DFT results

| compound | system | theory | remark | ionization potential [eV] |
|---|---|---|---|---|
| AsS2 | neutral S vacancy (next to 2 As) in a sheet, 30-atom cell | HISS | doubtful | 6.37 |